Simulation summary

1. lanthanum orthotantalate (LaTaO₄) in Pbca, Ta 4f7/2 core-level photoemission: HSE binding energy relative to the valence band maximum 22.67 eV
2. AgAlSi2O6 in C2/c, Si 2p3/2 core level: HSE binding energy relative to the valence band maximum 99.96 eV
3. La₃YO₆ in Ia3̄, O 1s core-level photoemission, reference: IrO2, in space group 136: r²SCAN binding energy relative to the valence band maximum 527.40 eV, XPS chemical shift -2.60 eV, core-level shift excluding final-state screening -3.98 eV, screening contribution to ΔEB 1.38 eV
4. NaBeSb in P6₃/mmc, Be 1s core-level photoemission, reference: beryllium, in space group 194: r²SCAN binding energy relative to the valence band maximum 112.05 eV, XPS chemical shift 0.25 eV, core-level shift excluding final-state screening 0.19 eV, screening contribution to ΔEB 0.06 eV